First-principles data

[HSE06] lithium digermanate (Li2Ge2O5) [Ccc2]: calculated band gap = 5.35 eV
[RPBE] ZrAuZn4(0001) surface [P6/mmm] (remark: on (0001), C next to Au, O to Zn and Zr): energy of CO2's fragments side by side in RPBE = 0.32 eV
[r²SCAN+rVV10] Hg2Cd2ZnTe5 [C2], (42-1) surface: surface energy = 0.34 J/m2
[evGW0 from r²SCAN] anti-bixbyite trimagnesium dinitride: least direct gap by evGW0 = 3.44 eV; vs measured: band gap = 2.8 eV (anti-bixbyite)
[r2SCAN] Ba3Hf2Se7 [I4/mmm]: net moment = 0.00 μB/atom
[r²SCAN+rVV10] Zr3TiO8 [P1]: volume = 11.4 Å³/atom
[r2SCAN] SrAg6O4 [Pnna]: net moment = 0.00 μB/atom
[r²SCAN+U] NaMnSi2O6 [C2/c]: largest atomic moment = 3.34 μB, magnetisation = 0.44 T, lead of parallel spins over the best other order = 2 meV per magnetic atom